With r²SCAN+rVV10, we obtain for the interface between NiAl(110) and Nb$_{2}$C(01$\bar{1}$2) a reversible work per unit area to separate the interface into two free surfaces of 3.10 J m-2, an effective work of adhesion min(W$_{sep}$, 2γ_metal) of 3.10 J m-2, a wetting angle of 56.7 ° and an interlayer distance at the interface of 1.87 Å.
Calculations on a cubic Na(110)/hexagonal Ho(10$\bar{1}$1) junction with r²SCAN+rVV10 yield a work per unit area to separate the interface into two free surfaces of 1.02 J m-2, a minimum atom–atom distance between film and substrate of 3.48 Å and a contact potential difference V$_{CPD}$ of -0.381 eV.
Calculations on a cubic HoTl(100)/orthorhombic BaTiO$_{3}$(100) junction with r²SCAN+rVV10 (remark: this method failed a lab check: work of separation) yield a work per unit area to separate the interface into two free surfaces of 3.08 J m-2.
With r²SCAN+rVV10 with HSE06 band edges, we obtain for tetragonal TiAl(101)/orthorhombic KAuO$_{2}$(011) (remark: this method failed a lab check: a barrier's change between two metals on one substrate) a Schottky barrier height for electrons of 1.54 eV and a Schottky barrier height for holes of 1.36 eV.
Calculations on the AlP$_{0.5}$As$_{0.5}$/In$_{0.125}$Al$_{0.875}$As$_{0.125}$P$_{0.875}$ heterojunction grown on GaP(001) with HSE06 + spin-orbit coupling yield a ΔE$_{c}$ (second layer relative to the first layer) of -0.00577 eV, a ΔE$_{v}$ (first layer relative to the second layer) of 0.130 eV, a calculated E$_{g}$(first layer) of 1.85 eV and a calculated E$_{g}$(second layer) of 1.98 eV.
Calculations on a TiSi$_{2}$(010) (Fddd)/tetragonal CuAl$_{2}$(110) junction with r²SCAN+rVV10 yield a work per unit area to separate the interface into two free surfaces of 2.69 J m-2, a minimum atom–atom distance between film and substrate of 2.20 Å and a contact potential difference V$_{CPD}$ of 0.141 eV.
With r²SCAN+rVV10, we obtain for Fm-3m Cs2PtCl6(111) on Fm-3m Cs2SnCl6(111) a work per unit area to separate the interface into two free surfaces of 0.339 J m-2, a minimum atom–atom distance between film and substrate of 3.60 Å and an interfacial dipole shift of 0.0834 eV.
Calculations on In0.1875Al0.8125As/In0.6875Al0.125Ga0.1875As on InP(001) with HSE06 + spin-orbit coupling yield a ΔE$_{c}$ (second layer relative to the first layer) of -0.722 eV, a ΔE$_{v}$ (first layer relative to the second layer) of -0.323 eV, a calculated E$_{g}$(first layer) of 1.75 eV and a calculated E$_{g}$(second layer) of 0.708 eV.